Calculated properties

When Li₂MgAs₂ (R-3m) is calculated with r2SCAN+rVV10, the formation energy from the elements is -0.66 eV/atom.